First-principles data

compound & space group & system & functional & remark & average electron effective mass [m0] & experimental value \\
\hline
CsLuSn$_2$O$_6$ (cesium lutetium tin oxide) & No. 38 & P = 1.5 GPa & DFT (PBEsol) & - & 0.19 & - \\
SnPbO$_2$ (tin lead oxide) & No. 36 & - & vdW-DF-C09 & - & 0.24 & - \\
CdGePb2O4 & I4mm & - & DFT-LDA & - & 2.10 & - \\
Cd$_2$HgF$_6$ (cadmium mercury fluoride) & No. 164 & - & rSCAN & - & 0.42 & - \\
Bi$_2$ScIn$_3$N$_6$ (bismuth scandium indium nitride) & No. 5 & - & DFT-LDA & - & 0.28 & - \\
ilmenite-type ZnGeO3 & R-3 & at 4.5 GPa & DFT (PBEsol) & - & 0.24 & - \\
ordered Mg$_{0.5}$Zn$_{0.5}$O & No. 26 & +1.6% [100] uniaxial strain & DFT-LDA & - & 0.27 & - \\
ordered Sn$_{0.25}$Si$_{0.75}$O$_2$ & No. 65 & biaxial ε$_∥$ = +2%, (001) plane & DFT (PBE) & - & 0.33 & - \\
Mg3Zn2CdS3Se3 & P31m & - & PBEsol+U & - & 0.16 & - \\
ordered Si$_{0.25}$Ge$_{0.75}$O$_2$ & No. 71 & biaxial ε$_∥$ = -2%, (001) plane & GLLB-SC & - & 0.34 & - \\
YNbO4 & Imm2 & - & revPBE & - & 1.16 & - \\
ordered CdS$_{0.5}$Se$_{0.5}$ & No. 156 & biaxial ε$_∥$ = +2.25%, (11$\bar{2}$0) plane & DFT (PBE) & - & 0.09 & - \\
Sr$_2$CP$_2$Cl$_2$ & No. 12 & biaxial ε$_∥$ = -1%, (001) plane & DFT-LDA & - & 1.60 & - \\
Sn$_2$SiS$_4$ & No. 14 & +1.5% [010] uniaxial strain & DFT-LDA & doubtful & 0.84 & - \\
wurtzite AlAs & P63mc & on the lattice of GaAs & DFT (r2SCAN) & doubtful & 0.32 & unstrained AlAs (F-43m): electron mass 0.71 m_e (density-of-states, X minimum) \\
BiNaCs₂F₆ & Fm-3m, no. 225 & - & LDA+U & - & 1.28 & - \\